Simulation summary

monoclinic Ga2Li2Se3Te (C2, No. 5) by DFT (PBEsol) -> effective mass of electrons 0.23 mₑ
Zn2STe (P3m1) by hybrid DFT (HSE06) -> calculated E_g^dir 1.180 eV